Computed values

Al$_{3}$GaO$_{6}$ (R$\bar{3}$), $\mathrm{H_{i}}$ defect, under the most favorable growth conditions for the defect; r²SCAN with HSE06 band edges; formation energy with Fermi level in mid gap 1.69 eV
β-ZrBaF$_{6}$, $\mathrm{O_{F}}$ defect, 8m site (0, 0.07, 0.16), most favorable growth conditions for the defect; r²SCAN with HSE06 band edges (remark: further charges may be stable); formation energy with Fermi level in mid gap 1.48 eV
MgKP$_{3}$O$_{9}$ (P$\bar{6}$c2), $\mathrm{Cl_{O}}$ defect, 12l Wyckoff site, x = 0.07, y = 0.41, z = 0.12; r²SCAN with HSE06 band edges; transition level above valence band (+1/-1) 4.08 eV; transition level below conduction band (+1/-1) 2.93 eV
α'-Sr$_{2}$SiO$_{4}$ (Pnma); r2SCAN meta-GGA; nearest neighbours (Si–O) 1.62 Å; nearest neighbours (Sr–O) 2.39 Å
Zn$_{2}$TeS (Cm), $\mathrm{S_{Te}}$ defect, 2a site at x = 0.67, y = 0, z = 0.53, growth conditions giving the lowest defect formation energy; r²SCAN with HSE06 band edges; formation energy with Fermi level in mid gap 0.22 eV
MnTa4S8 (P63/mmc), (0001) surface, ending in half a plane of Mn over 4 S; r2SCAN meta-GGA; work function 4.27 eV
Nb$_{3}$Sc$_{11}$O$_{24}$ (P1), $\mathrm{Ti_{Nb}}$ defect, crystallographic site 1a located at 0.1, 0.58, 0.29; r²SCAN with HSE06 band edges (remark: further charges may be stable); emission width at 300 K (electron capture at charge 0) 0.66 eV
CaZnSn (P63mc), (10-10) surface, ending in half a plane of Ca over ZnSn; r2SCAN meta-GGA; tensile surface stress averaged over directions -0.1 N/m
TaInSr$_{2}$O$_{6}$ (I4/m), $\mathrm{V_{Sr}}$ defect, under the most favorable growth conditions for the defect; r²SCAN with HSE06 band edges (remark: The perfect crystal gains by a distortion that a defect or a carrier set off in another calculation, so it is probably unstable at 0 K, and these numbers are for the undistorted form); formation energy with Fermi level in mid gap 0.03 eV
MoY$_{3}$O$_{6}$ (R$\bar{3}$), $\mathrm{V_{Y}}$ (q = 0) defect, Y-rich growth conditions; r²SCAN+U; change of net moment 1 μB
Rb2MnTe2 (Ibam), (010) surface, ending in Rb over Te; r²SCAN+rVV10; tensile surface stress averaged over directions 0.2 N/m
SnCuBi$_{2}$S$_{5}$ (Cmc2$_{1}$), (001)-oriented surface, S-terminated, with CuSn beneath and, on the other side, S-terminated, with Bi beneath; r2SCAN meta-GGA; mean surface energy 0.29 J/m²; mean tensile surface stress averaged over directions 0.0 N/m
PbVO3Cl (Pnma), (101) surface, ending in Cl over Pb, Cl, O and Pb, from the bulk band edges; HSE06 hybrid DFT; ionization energy 8.04 eV
ZnBeS2 (Pna21), (100) surface, ending in ZnBeS2 over ZnBeS2; r2SCAN meta-GGA; surface energy 0.55 J/m2
Bi$_{2}$ZnSr (I4/mmm), (001)-oriented surface, terminated by a half-occupied layer of Sr, with 2 Bi beneath; r²SCAN+rVV10; work function 1.76 eV
In$_{4}$AsP$_{3}$ (Amm2); r²SCAN+rVV10; volume 26.1 Å³/atom
BiLaBa$_{2}$O$_{6}$ (C2/m), $\mathrm{K_{Ba}}$ defect, under the most favorable growth conditions for the defect; r²SCAN with HSE06 band edges (remark: further charges may be stable); formation energy with Fermi level in mid gap 0.50 eV
Ru2Ge3 (Pbcn), (100) surface, ending in Ge over 2 Ru, from the bulk band edges; r2SCAN meta-GGA; electron affinity 4.11 eV
Ca2PdO4 (Pbam), O vacancy, site 4g at 0.21 0.05 0; r²SCAN with HSE06 band edges (remark: further charges may be stable); transition level above valence band (0/-1) 1.65 eV; transition level below conduction band (0/-1) 0.79 eV; transition level above valence band (-1/-2) 2.33 eV; transition level below conduction band (-1/-2) 0.11 eV
rhombohedral Sb$_{2}$Te$_{3}$, (01$\bar{1}$11)-oriented surface, terminated by Te (out of SbTe), with Sb (out of SbTe) and Te beneath, from the bulk band edges; r²SCAN+rVV10; electron affinity 4.26 eV
CdPb$_{2}$O$_{2}$Cl$_{2}$ (C2/m), (110)-oriented surface, Cl-terminated, with PbO beneath; r²SCAN+rVV10; tensile surface stress averaged over directions 0.0 N/m
PbAg$_{2}$O$_{2}$ (C2/c), (20$\bar{1}$)-oriented surface, terminated by a half-occupied layer of PbO$_{2}$, with 2 Ag beneath, from the bulk band edges; HSE06 hybrid DFT; ionization energy 5.92 eV
ferroelectric orthorhombic HfO$_{2}$, $\mathrm{Sc_{Hf}}$–$\mathrm{Ti_{Hf}}$ pair; HSE06 hybrid DFT (remark: some electrons of Sc_Hf–Ti_Hf(-6) may be the host's own; Sc_Hf–Ti_Hf(-6) may not be converged; shallow levels aren't counted); lowest stable charge -6 e
La$_{4}$Si$_{2}$O$_{7}$Se$_{3}$ (I4$_{1}$/amd), $\mathrm{V_{Si}}$ defect; r²SCAN with HSE06 band edges (remark: further charges may be stable); transition level above valence band (-2/-4) 1.23 eV; transition level below conduction band (-2/-4) 2.10 eV